DFT results

When CdZnTe2 [P-4m2] (+1.6% uniaxial strain along [001]) is calculated with GGA-PBE, the unit cell dimension a is 4.484 angstrom, the unit-cell edge length c is 6.543 angstrom, the crystal density is 5.465 g/cc, the average nearest-neighbor distance ⟨dNN⟩ is 2.739 angstrom, the minimum distance from Zn to its nearest neighbors is 2.701 angstrom and the maximum first-shell Zn–neighbour separation r_max is 2.701 angstrom.
When tetragonal Hf4TaC5 [I4/mmm, #139] is calculated with GGA-PBEsol, the formation energy from the elements is -0.98 eV per atom.
When orthorhombic CoZn3Cr8O16 [C222, #21] is calculated with r²SCAN, the largest single-site spin moment (m_max) is 2.870 μ_B.
We ran SevenNet-0+D3(BJ) (machine-learned potential) on cubic bismuth(III) fluoride [Fm-3m, #225] (initial space group: Fm-3m) and found that its formation energy from the elements is -2.23 eV per atom. Experimentally, it has a formation enthalpy of -910.4 kJ/mol (cubic, 298 K).
We ran GGA-PBE on orthorhombic GeTiO3 [Amm2, #38] (external pressure of 8 GPa) and found that its unit cell dimension a is 3.752 angstrom, its unit-cell parameter b is 5.479 angstrom, its unit-cell edge length c is 5.695 angstrom, its crystal density is 4.780 g/cc, its average nearest-neighbor distance ⟨dNN⟩ is 1.861 angstrom and its minimum distance from Ge to its nearest neighbors is 1.938 angstrom.
When hexagonal Ta4MnS8 [P6_3/mmc, #194] is calculated with GGA-PBE, the total magnetic moment per atom is 0.31 μB per atom.
When cotunnite (PbCl2) [Pnma] (-1.6% uniaxial strain along [100]) is calculated with GGA-PBEsol, the static dielectric constant κ is 29.4. As measured, unstrained PbCl2 (Pnma) has a static permittivity of 33.5 (293 K, at 500 kHz).
When monoclinic ordered SnS1.25Se0.75 [Cm, #8] is calculated with SevenNet-0 (machine-learned potential), the volume per atom is 25.9 Å^3/atom.